At the r2SCAN meta-GGA level, O-site Al (Al_O) in tetragonal barium dioxide (space group I4/mmm, #139) (1 out of 32) shows a net spin magnetization integrated over the cell of 1 μ_B and a largest atomic spin magnetic moment of 0.046 μ_B.

According to r²SCAN+D3(BJ)-ATM, a neutral Zr vacancy (V_Zr) in Y2ZrN3 (yttrium zirconium nitride) (space group I4/mmm, #139) (30-atom host supercell, chemical potentials taken from the elemental phases) has an energy of formation of 3.86 eV.

At the DFT (PBEsol) level, a neutral Sr interstitial in SrLaSi4 (space group I-4m2) (30-atom cell, from the pure elements) shows an energy of formation of 4.58 eV.

At the r2SCAN meta-GGA level, the (110) Cu2CdSiS2Te2 surface (space group Fmm2, #42) (8.6 Å slab) shows a surface energy γ of 0.51 J/m2.

According to SevenNet-0 (machine-learned potential), a neutral Zr vacancy (V_Zr) (8-fold site) in Zr5Pb3As (zirconium lead arsenide) (space group P63/mcm, #193) (36-atom host supercell, chemical potentials taken from the elemental phases) has an energy of formation of 1.27 eV.

According to HSE12s, TaNb9 (space group P4/mmm) has a density of states within about 0.2 eV of the Fermi energy of 1.320 states/eV per atom.

According to HSE06 hybrid DFT, the (001) intermetallic Cr3Rh4 surface (space group C2/m, #12) (11.6 Å slab) has a computed VBM–CBM gap of 0.00 eV.

At the HISS level, the (001) intermetallic NbV6Mo2 surface (space group C2/m, #12) (8.7 Å slab) (remark: doubtful: it includes the strain energy of another functional's geometry) shows a surface energy γ of 2.88 J/m2.